First-principles data

Crystal & Space group & experiment & Theory & Energy of formation [eV/atom] \\
\hline
Bi(SeO$_3$)Cl & Pnma, No. 62 & - & DFT-r2SCAN & -1.10 \\
CuAu$_6$Al$_2$ & Fmmm, No. 69 & - & DFT-r2SCAN & -0.24 \\
Y$_3$Au$_8$Al$_3$ & C2/m, No. 12 & - & DFT-r2SCAN & -0.77 \\
BaGaF$_6$ & R$\bar{3}$m, No. 166 & - & DFT-r2SCAN & -3.00 \\
Ti$_4$Ru$_3$Zn & Pmmm, No. 47 & - & DFT-r2SCAN & -0.66 \\
HfF$_4$ & C2/c, No. 15 & formation enthalpy = -461.4 kcal/mol (monoclinic, 298 K) & DFT-r2SCAN & -4.07 \\
Ti$_3$WRu$_2$ & P4/mmm, No. 123 & - & DFT-r2SCAN & -0.53 \\
MgPd2In & Cmcm & - & DFT-r2SCAN & -0.69 \\
La$_6$GaSn & P4/mmm, No. 123 & - & DFT-r2SCAN & -0.43 \\
Li$_4$Pa$_3$PuS$_8$ & R$\bar{3}$m, No. 166 & - & DFT-r2SCAN & -1.75 \\
FePd3Al4 & P4/mmm & - & DFT-r2SCAN & -0.72 \\
Cs$_2$PuO$_3$ & Cmc2$_1$, No. 36 & - & r2SCAN+U & -2.47 \\